- Zn4Te3O in P-43m: DFT-PBEsol alloy formation enthalpy from the F4̄3m parent compounds ZnTe and ZnO 188.8 meV atom⁻¹